Calculated properties

| formula | space group | functional | aggregate shear-wave velocity V_S [km s⁻¹] | Debye temperature derived from elastic moduli [K] |
|---|---|---|---|---|
| Ti4V4Mn4Fe3Co | I4mm | SevenNet-0 (machine-learned potential) | 1.678 | 246.6 |
| Cd8TeSe6S | F-43m | Stillinger-Weber (force field) | 2.311 | 251.7 |
| CdHg5S6 | P31m | PET-OMat-S (machine-learned potential) | 1.548 | 173.2 |
| Cd2MgZn3O6 | P1, no. 1 | MACE-MPA-0 (machine-learned potential) | 2.368 | 331.4 |
| KNaSb2O6 | R3 | MACE-MPA-0 (machine-learned potential) | 2.606 | 349.0 |
| Sr6AlGaN6 | P-6, no. 174 | PET-OMat-S (machine-learned potential) | 2.899 | 355.3 |
| In3Ga2P5 | Imm2, no. 44 | GFN1-xTB (tight binding) | 2.714 | 311.2 |
| Li6Cl4IBr | Cmmm, no. 65 | PBEsol | 2.598 | 322.4 |
| KRb5F6 | C2/m | PET-MAD-S 1.6+D3(BJ) (machine-learned potential) | 2.008 | 241.0 |
| Al3BP4 | P-43m, no. 215 | PBEsol | 4.834 | 610.3 |
| SnSi3Ge4 | P-43m, no. 215 | PBE | 3.287 | 376.2 |
| Zn3Cd2HgS6 | P1, no. 1 | PET-OMat-S (machine-learned potential) | 2.174 | 254.7 |
| YNbO4 | P2/c, no. 13 | PBEsol | 3.521 | 511.9 |
| Cd6SeSTe4 | Cm, no. 8 | Stillinger-Weber (force field) | 2.025 | 213.4 |
| Mg3SnSi2N6 | P31m, no. 157 | PBE | 4.451 | 644.3 |
| InGaAl2Se6 | R3, no. 146 | MACE-MPA-0 (machine-learned potential) | 1.823 | 216.2 |
| GdCoNi4 | Cmmm, no. 65 | PET-OMat-S (machine-learned potential) | 2.695 | 374.3 |
| SnHfGeSiO8 | Pmmm, no. 47 | PBE | 3.915 | 585.2 |
| Y2InGaAl2N6 | P1, no. 1 | SevenNet-0 (machine-learned potential) | 3.330 | 462.5 |
| Nb4P4SeS3 | C2 | SevenNet-0 (machine-learned potential) | 2.675 | 346.4 |
| Cd4STe2Se | Pmm2, no. 25 | PET-OMat-S+D3(BJ) (machine-learned potential) | 1.546 | 165.8 |
| Ga4SbAs3 | P-43m, no. 215 | PET-MAD-S 1.6 (machine-learned potential) | 2.668 | 304.0 |
| Si3GeSn2 | Imm2, no. 44 | PBE | 3.145 | 349.7 |
| Sc3AlGa4O12 | R3, no. 146 | SevenNet-l3i5 (machine-learned potential) | 3.897 | 592.3 |